DFT results

* β-Si3N4, point defect Zn_Si, charge 0, spin 1, about Cs symmetry, nucleus: N with 2 Si at 1.66 to 1.67 Å and 1 Zn at 1.89 Å, 3.17 Å from the atom with the most spin, mean of 2 alike: r²SCAN on HSE06 geometries ¹⁴N quadrupole coupling constant e²qQ/h -1.38 MHz, Voronoi atomic spin population ρ 0.068 electrons